First-principles data

r²SCAN gives ordered Zr0.75Ti0.25 (space group Pm-3m) a K0 of 86 GPa.
r²SCAN gives VFeTe2 (space group P2_1/c) a K0 of 20 GPa.
r²SCAN predicts that Co4Fe3Ge (space group P4/nmm) has a K0 of 200 GPa.
r²SCAN predicts that Rh2FeSr4O9 (space group P321) has a K0 of 119 GPa.
r²SCAN predicts that IrPdO4 (space group P2/m) has a K0 of 202 GPa.
r²SCAN predicts that Sc11Cu4In9 (space group Cmmm) has a K0 of 79 GPa.
r²SCAN gives Nb2TaB4 (space group Immm) a K0 of 291 GPa.
r2SCAN+rVV10 predicts that Sc5As4Te (space group P6_3/mmc) has a K0 of 89 GPa.